Computed values

DFT (r2SCAN) gives an interstitial Rh atom (Rh_i) in monoclinic hafnium oxide [P21/c] (total magnetic moment 0 μB for q = +1 and 1 μB for q = 0) (remark: one charge is never the lowest (negative U); from an extrapolated curve; such values missed their lab check) a relaxation energy in charge state 0, from the equilibrium geometry of charge state +1 of 1.33 eV and a Huang–Rhys factor S for relaxation in charge state 0 from the geometry of charge state +1 of 55.